HSE06 run on Ga3AlP4 (space group P-43m), interstitial Cr, an ordered alloy (remark: a lower state may be missing; this method missed its lab check) finished: lowest stable net charge = 0.00 e
HSE06 run on As2Se3 (space group C2/m), Nb on As's site, on the 4i site with 6 Se neighbours at a mean 2.68 Å (remark: a charge may not be stable; this method missed its lab check) finished: lowest stable net charge = -2 e
HSE06 run on bixbyite Y₂O₃, B at an interstitial site (remark: a lower state may be missing; a charge may not be stable; the carriers may be the host's own; a further charge may be stable; this method missed its lab check) finished: lowest stable net charge = -3 e
HSE06 run on Al7BN8 (space group Cm), Cr on B's site, an ordered alloy (remark: the carriers may be the host's own; a charge may not be stable; this method missed its lab check) finished: lowest stable net charge = -2 e
HSE06 run on rhombohedral YOF, vanadium dopant on an Y site (remark: a charge may not be stable; the carriers may be the host's own; this method missed its lab check) finished: lowest stable net charge = -3 e
r²SCAN with HSE06 band edges run on zircon-type HfSiO₄, Gd dopant on a Si site (remark: this method missed its lab check) finished: lowest stable net charge = -1 e
r²SCAN+rVV10 with HSE06 band edges run on alpha-Bi₂Te₃, Pd dopant on a Bi site (remark: a charge may not be stable; a further charge may be stable; this method missed its lab check) finished: lowest stable net charge = -3 e
DD-RSH-CAM run on rhombohedral Bi₂Se₃, Ar at an interstitial site (remark: the carriers may be the host's own; a charge may not be stable; a lower state may be missing; a further charge may be stable; this method missed its lab check) finished: lowest stable net charge = 0.00 e
DD-RSH-CAM run on Si₂CN₄ (space group Aea2), La dopant on a C site (remark: a further charge may be stable; the carriers may be the host's own; a charge may not be stable; this method missed its lab check) finished: lowest stable net charge = -2 e
r²SCAN with HSE06 band edges run on ZnSe, Bi dopant on a Se site (remark: this method missed its lab check) finished: lowest stable net charge = -1 e